Calculated properties

At the r2SCAN level, TaN on InAlP₂ (110) shows an energy per unit interface area of 0.65 J m⁻². At the r²SCAN+rVV10 with HSE06 band edges level, PbBr₂ (001) with a ScAl₃ (100) overlayer (remark: this method failed a lab check: a barrier's change between two metals on one substrate) shows an electron injection barrier of 0.38 eV. According to r²SCAN+U+rVV10 shifted to the HSE06 gap, Tl₂CrCl₃F [#65] has a calculated energy difference ΔE (absorption onset minus band gap) of 0.74 eV, a threshold energy for direct absorption of 10 per micrometer of 5.02 eV, a direct optical absorption coefficient α at λ = 589 nm of 0.00 per μm and a photovoltaic efficiency limit of a 0.5 μm film from direct optical transitions of 5.2 %. According to r2SCAN, Sr₂AuIn₇ [#115] has a gold electric field gradient (Vzz) of -12.5 ×10²¹ V/m² and an EFG asymmetry parameter η at the Au site of 0.00.